Computed values

A free-standing 2D crystal of MoTe2 (P6_3mc) (2 ML) was studied in r2SCAN+rVV10, where its cleavage energy equals 0.37 J/m².
Within GGA-PBEsol, a neutral Cu vacancy in Ba3RuCu2O9 (P-3m1) (30-atom cell) is found to have a density of states within about 0.4 eV of the Fermi level of 0.566 states/eV per atom and a largest spin moment on one atom of 0.633 μB.
Within DFT-LDA, neutral In_{Sb} in Al3InAs3Sb (Amm2) (32-atom simulation cell, with respect to the elemental phases) (remark: doubtful: it includes the strain energy of another functional's geometry) is found to have a formation energy of 2.13 eV.
The (010) surface of CsBeBr3 (Cmc21) (21.4 Å film) was studied in N12-SX (remark: doubtful: the cells may differ in a second way, such as a distortion that only some of them made, so their differences needn't come from the stated change), where its electron affinity equals 1.35 eV.